DFT results

| Crystal | Symmetry | Case | experimental value | Functional | Remark | Result |
|---|---|---|---|---|---|---|
| Cu | Fm-3m | (111) slab | work function = 4.76 eV ((111) face, photoelectric) | r²SCAN+rVV10 | - | E_vac − EF 5.0 eV |
| CrLi4O5 | P-1 | - | - | r²SCAN | - | average volume per atom 8 A^3/atom |
| Ca2Pd6Sb | R-3m | (10-14) slab | - | r²SCAN | - | E_surf 1.2 J m⁻² |
| O3SiV | C2/c | (130) slab | - | r²SCAN | - | E_surf 1.5 J m⁻² |
| LaO4P | P2_1/c | - | - | r²SCAN+rVV10 | - | magnetization M 0.0 μB per atom |
| Cs2O6S2 | P6_3mc | (10-10) slab | - | r²SCAN+rVV10 | about 1.2 eV more on a face of like energy | semilocal electron affinity χ = E_vac − EC -0.32 eV; ionisation potential from a semi-local functional 5.74 eV |
| IrO4Ti | Cmmm | - | - | r²SCAN | - | formation enthalpy -2.1 eV atom⁻¹ |
| Ag32HfSe32Zr7 | I-42m | - | - | HSEsol | - | average volume per atom 25 A^3/atom |